Simulation summary

Within HSE06 hybrid DFT, a defect pair of a Sr substitutional on Hf and an In substitutional on Hf in monoclinic HfO2 in No. 14 (remark: the host may rearrange around In_Hf–Sr_Hf(+2); shallow levels aren't counted) is found to have a highest stable charge state q_max of 2 e.